First-principles data

SnMgCs<sub>2</sub>S<sub>4</sub> [I-42m, #121]; HSE06; calculated band-gap energy 3.57 eV
In<sub>2</sub>Ge<sub>2</sub>O<sub>7</sub> [Fd-3m, #227], (111) biaxial strain, ε = +0.75%; PBE0; calculated E<sub>g</sub>^dir 3.834 eV [lab value: unstrained In2Ge2O7 (C2/m): band gap 4.43 eV]
CuGePSe [R3m, #160]; LDA; density of states N(E) averaged over approximately E<sub>F</sub> ± 0.2 eV 0.182 states/eV per atom; average Fermi velocity 4.115 10⁵ m/s
Hg<sub>2</sub>PbS<sub>2</sub>Se [C2, #5]; r²SCAN+rVV10; formation enthalpy -0.38 eV/atom
C<sub>10</sub>H<sub>9</sub>BrClNO<sub>2</sub> [P2<sub>1</sub>, #4]; r²SCAN+D3(BJ); electron effective mass m* 3.70 m_0
W<sub>3</sub>TaSSe<sub>7</sub> [P3m1, #156], uniaxially strained by -0.5% along [11-20]; GFN1-xTB (tight binding); density of states N(E) averaged over approximately E<sub>F</sub> ± 0.4 eV 0.335 states/eV per atom; energy relative to the unstrained structure 0.218 meV atom⁻¹; σ (uniaxial, tension positive) -0.731 GPa
Au<sub>5</sub>Ir<sub>3</sub> [P4/mmm, #123]; r²SCAN; formation enthalpy 0.42 eV/atom
HfGeO4 [Cmmm]; WC; calculated band-gap energy 1.49 eV
Al<sub>2</sub>AuCuSe<sub>4</sub> [I-4, #82]; LDA; calculated band-gap energy 0.47 eV
CdAlNi<sub>4</sub>Ca<sub>4</sub> [Pmmm, #47]; r²SCAN (remark: doubtful); density of states N(E) averaged over approximately E<sub>F</sub> ± 0.2 eV 0.477 states/eV per atom
AlNiCo [I4mm, #107]; RPA@PBEsol (remark: doubtful: it includes the strain energy of another functional's geometry); formation enthalpy -0.23 eV/atom
SnLa<sub>3</sub>Mg<sub>2</sub> [Cmmm, #65], uniaxially strained by -1.2% along [010]; PBEsol; atomic volume 29.3 Å³ per atom
Sc<sub>4</sub>C<sub>3</sub> [I-43d, #220], (110) biaxial strain, ε = -2.4%; HSE06; calculated band-gap energy 0.89 eV
ZrRbBr<sub>3</sub> [P6<sub>3</sub>/mmc, #194]; rev-vdW-DF2; density of states N(E) averaged over approximately E<sub>F</sub> ± 0.2 eV 0.572 states/eV per atom
TiSnTe<sub>4</sub> [P2/m, #10]; r²SCAN+rVV10; atomic volume 30.5 Å³ per atom
Mo<sub>3</sub>SSe<sub>5</sub> [Cm, #8], (001) biaxial strain, ε = -1.5%; r²SCAN+D3(BJ); unit-cell parameter a 12.83 Å; unit cell dimension b 3.233 Å; lattice parameter c 9.937 Å; density ρ 6.750 g/cm³; average nearest-neighbour interatomic distance 2.476 Å; shortest Mo–neighbor distance in the first coordination shell 2.400 Å
Zn2CuGaSe4 [Amm2]; HSE06; calculated E<sub>g</sub>^dir 0.188 eV
Cu<sub>2</sub>HgFrS<sub>2</sub> [C2/m, #12]; PBEsol; Debye temperature from elastic wave velocities 133.6 K
Re<sub>8</sub>Ge [I4/mmm, #139]; LDA; density of states N(E) averaged over approximately E<sub>F</sub> ± 0.2 eV 0.726 states/eV per atom
CdPbSe<sub>2</sub> [C2/m, #12], same cell size and shape as PbHgSe<sub>2</sub>; r²SCAN; average nearest-neighbour interatomic distance 2.907 Å; average of the 6 shortest interatomic distances from the Cd site 2.919 Å
Sc4PAsBi2 [Imma], C2/m order with 62% unlike pairs; PBEsol; formation enthalpy -1.03 eV/atom
Ag<sub>3</sub>RuLa<sub>4</sub> [Pmm2, #25]; TM; density of states N(E) averaged over approximately E<sub>F</sub> ± 0.2 eV 0.852 states/eV per atom
GeSn3TeSe3 [Immm]; SG4 (remark: doubtful: it includes the strain energy of another functional's geometry); formation enthalpy -0.34 eV/atom
C [Fd-3m, #227]; GW (G0W0 from PBE); calculated band-gap energy 5.49 eV [lab value: band gap 5.5 eV (diamond, bulk)]